| Formula | Space group | System | Method | Remark | Result |
|---|---|---|---|---|---|
| Zr2CoSi2 | C2/m | +0.8% uniaxial strain along [010] | PET-MAD-S 1.6 (machine-learned potential) | - | volume 16.0 Å³ per atom |
| B2NP | #115 | -2% uniaxial strain along [001] | GFN1-xTB (tight binding) | - | volume 8.8 Å³ per atom |
| ScZrGe4 | #216 | - | DFT-r2SCAN | - | density of states within about 0.2 eV of the Fermi level 0.815 states/eV per atom; Drude plasma energy (mean over directions) 4.094 eV; resistivity times mean free path, ρλ (mean over directions) 12.63 10⁻¹⁶ Ω m² |
| Ta2CoRu5 | I4/mmm | - | DFT-PBEsol | - | density of states within about 0.4 eV of the Fermi level 1.089 states/eV per atom |
| RbAg2Cl3 | #71 | - | DFT-HSE06 | - | computed smallest direct gap 3.704 eV |
| NaLi5Br2I4 | Cmmm | - | DFT-r2SCAN | - | mean distance from Li to its 6 nearest neighbours 2.976 Å |
| InAlPAs | #160 | +0.5% biaxial strain in the (0001) plane | PET-MAD-S 1.6 (machine-learned potential) | - | energy relative to the unstrained cell 0.558 meV/atom; mean in-plane stress, positive in tension 0.715 GPa |
| In2Ga2S5Se | #5 | -4.5% uniaxial strain along [100] | PBEsol+D3(BJ) | doubtful: the gap is so narrow that the bands may be crossed or inverted | computed smallest direct gap 0.156 eV |
| ordered CdS0.5Se0.5 | #141 | +0.75% biaxial strain in the (001) plane | CHGNet 0.3.0 (machine-learned potential) | without LO-TO splitting | highest zone-center phonon 165 cm⁻¹ |
| LaGaOS2 | #57 | - | DFT-PBEsol | - | formation energy -1.97 eV per atom |
| BaLaAgS3 | #63 | +3% uniaxial strain along [001] | vdW-DF-C09 | - | energy relative to the unstrained cell 5.446 meV/atom; uniaxial stress, positive in tension 2.259 GPa |
| TiGeSi2O8 | Immm | +1.6% biaxial strain in the (001) plane, other dimensions held | rigid-ion Morse (force field) | - | energy relative to the unstrained cell 10.41 meV/atom; mean in-plane stress, positive in tension 10.99 GPa |
| HfCuAl2 | #123 | - | optB88-vdW | - | volume 16.2 Å³ per atom |
| TiIrZnCu | #216 | - | PET-OMAD-S (machine-learned potential) | - | lowest optical phonon at the zone centre (negative if imaginary) 129.0 cm⁻¹ |
| Be2Zn3Se5 | #160 | - | DFT (LDA) | - | computed smallest direct gap 1.914 eV |
| MgTaCu2 | #225 | - | DFT (LDA) | - | density of states within about 0.2 eV of the Fermi level 0.470 states/eV per atom; mean Fermi velocity 4.960 10⁵ m/s; shear modulus (Hill average) 68.23 GPa; Young's modulus (Hill average) 179.0 GPa; elastic constant C11 209.7 GPa; elastic constant C12 133.2 GPa |